Computed values

Compound & Symmetry & Theory & Remark & Result \\
\hline
Al$_{4}$MnNi$_{3}$ & P4/mmm & GGA-PBE & - & DOS near E$_{F}$ (about ±0.4 eV) 0.470 states/eV per atom; electron spin polarization in an energy window around E$_{F}$ -12.13 %; largest on-site spin moment 2.056 μB \\
body-centered cubic Nb & - & optB88-vdW & doubtful & DOS near E$_{F}$ (about ±0.4 eV) 1.412 states/eV per atom \\
AsB$_{2}$Co$_{4}$PW$_{4}$ & Pm & LDA & - & DOS near E$_{F}$ (about ±0.4 eV) 0.635 states/eV per atom \\
C$_{5}$GeSn$_{6}$ & P3m1 & r2SCAN+rVV10 & - & DOS near E$_{F}$ (about ±0.4 eV) 0.116 states/eV per atom \\